First-principles data

Q: What does r2SCAN+U give for LiMnB2O5 in P21/c?
A: The density is 3.11 g/cm³ and the energy above competing phases is 34 meV/atom.

Q: What does r2SCAN+rVV10 give for AgZnInSe3 in I-42d, no. 122?
A: The density is 5.65 g/cm³, the energy above competing phases is 15 meV/atom and the cohesive energy is 3.19 eV/atom.

Task: estimate the r2SCAN+rVV10 result for zinc-blende GaSb in F-43m.
Answer: density 5.58 g/cm³, energy above competing phases -204 meV/atom and cohesive energy 3.11 eV/atom
In experiments on GaSb (F-43m), the density is 5.619 g/cm³ (single crystal, 293 K) and the cohesive energy is 587 kJ/mol (heats of formation).

Q: What does r2SCAN give for SrAuO2 in C2/m, no. 12?
A: The density is 8.31 g/cm³, the energy above competing phases is 47 meV/atom and the cohesive energy is 4.39 eV/atom.

Q: What does r2SCAN give for Zr6Pd7Al16 in Fm-3m, no. 225?
A: The density is 6.05 g/cm³, the energy above competing phases is -25 meV/atom, the cohesive energy is 4.95 eV/atom and the states at Fermi level is 0.26 per eV per atom.

Q: What does r2SCAN+U give for Fe7Tc(PO4)8 in Pm, no. 6?
A: The density is 3.75 g/cm³ and the energy above competing phases is 23 meV/atom.

Q: What does PBEsol give for trinickel boride in Pnma, no. 62?
A: The density is 8.53 g/cm³, the energy above competing phases is -22 meV/atom and the states at Fermi level is 0.68 per eV per atom.
Experiment gives it a density of 8.17 g/cm³ (298 K).

Task: estimate the r2SCAN result for YNi3 in R-3m.
Answer: density 7.79 g/cm³, energy above competing phases -3 meV/atom, cohesive energy 4.87 eV/atom and states at Fermi level 0.72 per eV per atom

Q: What does r2SCAN give for Ga2SnTe in I-42d, no. 122?
A: The density is 5.35 g/cm³, the energy above competing phases is 36 meV/atom and the cohesive energy is 2.99 eV/atom.

Q: What does r2SCAN give for wurtzite ZnSe in P63mc?
A: The density is 5.27 g/cm³, the energy above competing phases is -523 meV/atom and the cohesive energy is 2.85 eV/atom.
Experimentally, it has a density of 5.28 g/cm³ (wurtzite). Experimentally, ZnSe (F-43m) has a cohesive energy of 2.58 eV per atom (bulk 3D crystal).

Q: What does r2SCAN+D4 give for 1T-titanium(IV) selenide?
A: The density is 5.10 g/cm³, the energy above competing phases is -42 meV/atom and the states at Fermi level is 0.16 per eV per atom.
In the lab, it shows a density of 5.26 g/cm³ (hexagonal).

Task: estimate the r2SCAN result for KBaVO4 in Pnma, no. 62.
Answer: density 4.07 g/cm³, energy above competing phases -33 meV/atom and cohesive energy 5.57 eV/atom

Task: estimate the r2SCAN result for BaYCuTe3 in Cmcm, no. 63.
Answer: density 5.90 g/cm³, energy above competing phases -29 meV/atom and cohesive energy 4.29 eV/atom

Q: What does r2SCAN give for Sc7V8TcO32 in C2, no. 5?
A: The density is 4.43 g/cm³, the energy above competing phases is 59 meV/atom and the cohesive energy is 6.35 eV/atom.

Q: What does r2SCAN give for Zr2Ta2C3 in C2/m?
A: The density is 10.09 g/cm³, the energy above competing phases is 7 meV/atom, the cohesive energy is 8.03 eV/atom and the states at Fermi level is 0.29 per eV per atom.

Task: estimate the r2SCAN result for AgZnInTe3 in Cm, no. 8.
Answer: density 5.77 g/cm³, energy above competing phases 14 meV/atom and cohesive energy 2.68 eV/atom